First-principles data

When the (010) surface of Ag2CdSiS3Se [Cm] (11.7 Å film) is calculated with HISS+SOC, the electron affinity is 4.1 eV. When PdCuLaSb2 [Cmme] is calculated with HSE06, the density of states within about 0.4 eV of the Fermi level is 0.305 states/eV per atom. When a neutral native Sb interstitial (Sb_i) in Al3Ga3As4Sb2 [P3m1] (48-site supercell) is calculated with PBEsol, the largest shift of a host atom is 1.685 Å. When AlNi2Si3 [C222_1] is calculated with PBEsol, the computed band gap is 0.0 eV. When a (010)-oriented SbAlTe3 surface [P2_1/m] (4.0 Å thick) is calculated with PBEsol, the surface energy is 0.2 J/m2. We ran r²SCAN on GaInB2As4 [P1] and found that its electron effective mass is 0.21 m_e. We ran r²SCAN on a neutral N vacancy (site 3 of 4) in AlB6N7 [C2] (56-atom cell) and found that its net spin moment of the cell is 1 μB and its largest spin moment on one atom is 0.101 μB. When a neutral Sb-on-Hf antisite (Sb_Hf) in hafnium diantimonide [P4/nmm] (24-site supercell) is calculated with PBEsol, the density of states within about 0.4 eV of the Fermi level is 0.383 states/eV per atom. We ran MS-PBEl on a neutral Nb-on-Se antisite (site 2 of 3) in a sheet of Nb2Mo3S7Se3 (30-atom cell) and found that its computed widest gap near the Fermi level is 0.459 eV and its computed gap between filled and empty levels is 0.000 eV. When K2SBr3Cl3 [Fmm2] is calculated with WC, the energy of mixing from K2SCl6 and K2SBr6 in the Fm-3m structure is 5.210 meV/atom. When Zn5S4Te [I-4] is calculated with r2SCAN+D3(BJ), the electron effective mass is 0.17 m_e. When the (110) surface of Ti3PdNi2 [P4/mmm] (7.9 Å film) is calculated with r2SCAN+rVV10, the density of states within about 0.2 eV of the Fermi level is 1.107 states/eV per atom.